Calculated properties

We ran r2SCAN meta-GGA on the lanthanum lutetium tungsten oxide LaLuW3O12 in Cc, No. 9 and found that its electron effective mass m* is 2.37 mₑ. When the Bi_{Si} defect in SrSi2-type BaSi2 (1 in 32) is calculated with SevenNet-l3i5 (machine-learned potential), the ΔE_sub is -0.05 eV. We ran HSE06 hybrid DFT on B1 C2 La1 Y1 in I4mm, No. 107 and found that its DOS within ~0.2 eV of E_F is 0.250 states/eV per atom. When a (100)-oriented stannite Cu2FeSnS4 surface (5.4 Å film) is calculated with HSE06 hybrid DFT (remark: not the ground state; doubtful: it includes the strain energy of another functional's geometry), the surface energy γ is 0.91 J/m2. When intermetallic Fe4CoGa in P4/mmm, No. 123 is calculated with PET-OMat-S (machine-learned potential), the G_VRH is 67.45 GPa, the Young's modulus E in the Hill approximation is 173.4 GPa, the C11 is 180.0 GPa, the C12 is 105.0 GPa, the C13 is 114.0 GPa and the C33 is 187.5 GPa. We ran r2SCAN meta-GGA on the Zn_{Cu} defect in intermetallic NbIrCu4 in F-43m, No. 216 (1 in 16) and found that its ΔE_sub is -0.22 eV. When Hf4SbAs2P in P-6m2 is calculated with r2SCAN meta-GGA, the lattice parameter a is 3.804 Å and the c lattice constant is 12.94 Å. When Ga substituting for Ir (site 1 of 2) in NbIr in Pmma (1 in 12) is calculated with r²SCAN-L (remark: doubtful: the average over energy may be far from the value at the Fermi level itself, and can even change the other way), the DOS within ~0.4 eV of E_F is 0.813 states/eV per atom.